DFT results

| Compound | System | Functional | Remark | Result |
|---|---|---|---|---|
| N in place of one Si atom 4.2 Å below the Si-terminated TaSi2(10-12) surface | N relaxes off the site | r2SCAN+rVV10 on rescaled rev-vdW-DF2 geometries | the same calculation in rev-vdW-DF2 missed its lab check on pure metals | substitution energy (N taken from gaseous NH3 minus 3/2 H2, Si returned to solid Si) 3.17 eV |
| CoSi(100) slab with one Mo atom substituted at the Si site 3.0 Å below its Co/Si-terminated surface | - | r2SCAN+rVV10 on rescaled rev-vdW-DF2 geometries | the same calculation in rev-vdW-DF2 missed its lab check on pure metals; the slab may have a lower magnetic state; the clean slab may be magnetic | substitution energy (Mo taken from solid Mo, Si returned to solid Si) 2.25 eV |
| one carbon atom incorporated on the silicon sublattice of TiSi at 0.7 Å below the Si/Ti-terminated (210) face | axes b < c < a | RPBE on rescaled rev-vdW-DF2 geometries | the same calculation in rev-vdW-DF2 missed its lab check on pure metals | substitution energy (C taken from gaseous CH4 minus 2 H2, Si returned to solid Si) 3.57 eV; segregation energy (from the like site 5.0 Å deep, negative if this site is favored) 0.23 eV |
| one fluorine atom incorporated on the aluminum sublattice of IrAl at 4.4 Å below the Al/Ir-terminated (110) face | - | rev-vdW-DF2 | this method missed its lab check on pure metals | substitution energy (F taken from gaseous HF minus ½ H2, Al returned to solid Al) 5.72 eV |